First-principles data

[PBEsol] Cl impurity at the bcc Mo Σ5 (310)[001] symmetric tilt GB, solute coverage 1.27 atoms/nm² (remark: the same calculation in r2SCAN missed its lab check): minimum segregation energy over all sites, relative to the most stable bulk Mo site (negative if bound) = -1.56 eV